Crystal  System  Theory  Remark  Result
AlN(0001) with every outermost Al atom capped, 75% by NH2 and 25% by NH3  reaction N-H* + MoOCl4 → N-MoOCl3* + HCl, in-plane cell area 1.00 nm²  optB88-vdW//r²SCAN+rVV10  r2SCAN+rVV10 missed its lab check on barriers; an electron probably moves on adsorption; other bonds change too; the adsorbed molecule is an ion; the polar slab has an unscreened field  activation barrier (from the adsorbed state) 0.88 eV
non-crystalline SiOₓ of composition x = 1.5 (Si44O66 cell)  reaction Si-Si + HF → Si-F + H-Si of one molecule with one Si-Si bond, via the lowest-energy TS located among the bonds studied  r²SCAN+rVV10  barely checked against measurements; the glass is a bond-switching model; probably about 0.2 eV too low, to judge by coupled cluster on molecules  activation barrier (from the molecule's lowest state beside the bond) 0.97 eV